First-principles data

| Formula | System | Functional | Remark | Result |
|---|---|---|---|---|
| a-In–Ga–Zn–O with cation ratio In:Ga:Zn = 3:2:1 | O atom (bonded to 2 In and 1 Ga; 3.64 Å from the defect) at interstitial H (charge -1; as H on metal; nearest metals Zn at 1.6 Å, In at 1.9 Å, In at 2.8 Å, Ga at 3.1 Å and In at 3.4 Å) | LAK on r²SCAN geometries | such values missed their lab check; a learned potential made the glass; usually not the lowest form at this charge; includes a lasting rearrangement of the glass | quadrupole coupling C_Q of ¹⁷O 4.55 MHz |
| rutile TiO2 with 1 B for Ti and 1 F for O in 16 formula units | lowest arrangement found, stress-free, space group P1, the ideal rutile cell's axes a ≤ b, single domain at 0 K and fixed strain | PBEsol | the same calculation in r2SCAN+rVV10 missed its lab check; the rutile cell can't hold a distortion that may lower it; the cell is polar, so this may be a frozen ferroelectric's response; undoped rutile TiO2 comes out much too soft | permittivity between fields of ±1 MV/cm (along c) 194; polarization induced by 1 MV/cm (along c, in the stiffer sense) 16.22 μC/cm²; energy density stored at 1 MV/cm (along c, in the stiffer sense) 7.40 J/cm³; polarization induced by 1 MV/cm (along c, in the softer sense) 17.87 μC/cm²; energy density stored at 1 MV/cm (along c, in the softer sense) 7.99 J/cm³ |
| fcc Cu Σ5(310)[001] symmetric tilt grain boundary with substitutional F | uniaxial tensile strain along the GB normal at 0 K with fixed transverse dimensions, one fluorine atom per 0.20 nm² of GB, bicrystal of 40 sites, 3.6 Å wide at its narrowest, 12 Å between GBs | PBEsol | not checked against measurements; usually a few % past an instability | ideal tensile strength (the highest normal stress) 13.5 GPa |
| O interstitial near the SiO₂/Si₃N₄ interface | host a-SiO₂, depth from interface 2: 0.5 Å, bonded neighbors: 2 Si at q = +2, 2 Si at q = -2 | HSE06 | one site in one model; includes a wider rearrangement of the stack; its depth differs with its charge; this method missed its lab check; includes rebonding | mass-weighted displacement ΔQ between the charge states (0/-2) 18.2 amu^½ Å |